Computed values

We ran DLPNO-CCSD(T)/CBS//B3LYP-D4 plus ωB97M-V/SMD solvation with no outer waters on the aqueous half-reaction [SnCl3(OH)2(H2O)]⁻ + 2 H⁺ + 2 e⁻ ⇌ [SnCl3]⁻ + 3 H2O (remark: the same calculation in ωB97M-V/SMD missed its lab check; the method's mean absolute error on like measurements is 0.29 V) and found that its standard reduction potential vs SHE is 0.47 V. We ran PBE0-D3(BJ)/SMD//B3LYP-D4 with 12 explicit outer waters on the aqueous half-reaction [Ru(NH3)2(H2O)4]³⁺ + e⁻ ⇌ [Ru(NH3)2(H2O)4]²⁺ (remark: the method's mean absolute error on like measurements is 0.19 V) and found that its standard reduction potential vs SHE is 0.13 V. When the aqueous half-reaction [Cu(C4H5NO4)(H2O)3] + e⁻ ⇌ [Cu(C4H5NO4)(H2O)]⁻ + 2 H2O (ligand, in any protonation state: iminodiacetate) is calculated with r2SCAN-D4/SMD//B3LYP-D4 with 12 explicit outer waters (remark: the method's mean absolute error on like measurements is 0.30 V), the standard reduction potential vs SHE is -0.49 V. When the reduction [PtCl3(OH)2(H2O)]⁻ + 2 H⁺ + 2 e⁻ → [PtCl3(H2O)]⁻ + 2 H2O in aqueous solution is calculated with DLPNO-CCSD(T)/CBS//B3LYP-D4 plus ωB97M-V/SMD solvation with no outer waters (remark: the same calculation in ωB97M-V/SMD missed its lab check; the method's mean absolute error on like measurements is 0.29 V; a species may have a lower form), the standard reduction potential vs SHE is 1.22 V.